Calculated properties

[r2SCAN meta-GGA] cubic perovskite SrTiO3, selenium on the oxygen site (SeO): selenium Bader net charge at a total defect charge of +4 = 0.79 e, selenium Bader net charge at a total defect charge of +2 = -0.17 e, selenium Bader net charge at a total defect charge of 0 = -1.08 e